First-principles data

ωB97M-V/C-PCM//B3LYP-D4 run on aqueous-phase Si–N bond breaking by H3PO4 in silicon nitride modeled by the SiF3-NHSi(OH)3 cluster, 3 additional explicit water molecules, 1 M etchant, associative mechanism (remark: this method missed its lab check) finished: ΔG(TS4) vs. separated reactants (H transfer, 25 °C) = -17.5 kJ mol⁻¹, free energy ΔG of the fourth reaction intermediate referenced to infinitely separated reactants (adduct, 25 °C) = -25.3 kJ mol⁻¹, G_rel of the 5th TS (Si-N bond scission, T = 25 °C, referenced to separated reactants) = 0.1 kJ mol⁻¹, Gibbs free energy of the product complex relative to the separated reactants at 25 °C = -41.9 kJ mol⁻¹